| crystal | symmetry | system | functional | remark | result |
|---|---|---|---|---|---|
| ordered Na₀.₈Li₀.₂Br | I4/mmm | - | DFT-PBE | - | density 3.146 g/cm3; mean nearest-neighbour distance 2.897 angstrom; cell parameter a 4.218 angstrom; lattice parameter c 29.57 angstrom; average of the 6 shortest interatomic distances from the Br site 2.974 angstrom |
| LiCuS | P-42m | - | DFT-PBEsol | doubtful | mean electronic dielectric constant ε∞ 8.361 |
| K1 Li1 Nb2 O6 | R32 | - | MS2 | - | formation energy per atom -2.6 eV atom⁻¹ |
| Al6 Ga1 N8 Sc1 | C2/m | (100) biaxial strain, ε = +0.75% | PET-OMat-S (machine-learned potential) | - | mean atomic volume 9 Å^3/atom |